DFT results

- Mg₄S₃Te in P3m1, No. 156: PW91 CBM effective mass 0.23 m_0
- WMoS₄, two-dimensional structure, -1.5% uniaxial strain along the shortest lattice vector: PBE CBM effective mass 0.42 m_0
- Sr₂HfTiO₆ in P4/mmm, No. 123, uniaxially strained by -2% along [100]: PBEsol CBM effective mass 0.59 m_0
- LaZrNO₂ in Pmma, No. 51, P = 5 GPa: PBEsol CBM effective mass 0.49 m_0
- LiInSe2 in Pna21, -3% biaxial strain in the (010) plane: r2SCAN+rVV10 CBM effective mass 0.25 m_0
- Rb₂AuCuO₂ in C2/m, No. 12: PBEsol CBM effective mass 1.04 m_0
- Cu₂GaAlO₄ in P3̄m1, No. 164: r2SCAN CBM effective mass 0.57 m_0
- FeNbO₄ in Cmmm, No. 65: PBE (remark: doubtful) CBM effective mass 2.36 m_0
- Ga2AlPAs2 in I-4m2: PBEsol+D3(BJ) (remark: doubtful) CBM effective mass 0.36 m_0
- YSc₂In₂N₅ in Cm, No. 8: PBE CBM effective mass 0.46 m_0
- 8H-ZnS in P6₃mc, No. 186: r2SCAN CBM effective mass 0.20 m_0; vs observed: ZnS (hexagonal (C6v)): electron mass 0.28 m_e (single crystal)
- Mg₂CdZn₃O₆ in P3m1, No. 156, (112̄0) biaxial strain, ε∥ = +2.4%, ε⊥ = 0: r2SCAN+D4 CBM effective mass 0.26 m_0
- Mg₂WGeO₆ in R3, No. 146: PBEsol (remark: doubtful) CBM effective mass 4.21 m_0
- tetragonal LaOCl: LAK CBM effective mass 0.78 m_0
- Na₃PS₂Se₂ in Fmm2, No. 42: LDA CBM effective mass 0.55 m_0
- Cd₂BeS₂Se in P3m1, No. 156: GLLB-SC CBM effective mass 0.19 m_0
- W₄S₃Se₅ in Pm, No. 6, +3.6% [010]/[001] shear strain: r2SCAN+rVV10 (remark: doubtful) CBM effective mass 0.47 m_0
- WMoS₃Te in P3m1, No. 156, +2.25% [11̄00]/[0001] shear strain: PBE+D3(BJ) (remark: doubtful) CBM effective mass 0.56 m_0
- Zr₃Hf₃N₈ in Imm2, No. 44: optB88-vdW CBM effective mass 0.28 m_0
- Cu₂ZnHfSe₄ in I4̄2m, No. 121: r2SCAN (remark: doubtful) CBM effective mass 0.57 m_0
- La4HfTi3O14 in R-3m, -1.2% biaxial strain in the (0001) plane: PBE (remark: doubtful) CBM effective mass 1.17 m_0
- Sc3Ga3WO12 in R3, on the lattice of In3Ga3WO12: optB86b-vdW (remark: doubtful) CBM effective mass 3.74 m_0
- BaNa₂S₂ in P3̄m1, No. 164: r2SCAN+D3(BJ) CBM effective mass 0.66 m_0
- ZnCdIn4Se8 in C2, +0.5% uniaxial strain along [001]: PBEsol CBM effective mass 0.10 m_0
- Rb₂TaNbO₆ in Fm3̄m, No. 225: PBEsol CBM effective mass 0.38 m_0
- ZrTi₃O₈ in Cm, No. 8, P = 20 GPa: r2SCAN (remark: doubtful) CBM effective mass 2.11 m_0
- Sn₂SSe₃, two-dimensional structure: PBE (remark: doubtful) CBM effective mass 0.33 m_0
- InAl5N6 in Cm, +2.4% biaxial strain in the (100) plane: vdW-DF-cx CBM effective mass 0.29 m_0
- In₂GaAlO₆ in R3, No. 146, (0001) biaxial strain, ε∥ = +3%, ε⊥ = 0: r2SCAN+D4 CBM effective mass 0.23 m_0
- GaAlN2 in P3m1, -0.5% biaxial strain in the (0001) plane: r2SCAN CBM effective mass 0.24 m_0
- Na₆Cl₅Br in Cmmm, No. 65: LDA CBM effective mass 0.37 m_0
- ZrTiN₂O in Cm, No. 8, P = 20 GPa: PBEsol CBM effective mass 1.09 m_0